Computed values

Cl-terminated Si(001)-(2×1), neutral N atom on Si's site, surface cell area 2.36 nm² by RPBE//r2SCAN+rVV10 (remark: r2SCAN+rVV10 missed its lab check) → segregation energy from the ninth atomic layer to the top atomic layer, with that site's Cl gone to the gas as ½ Cl2 (negative if favourable) -0.28 eV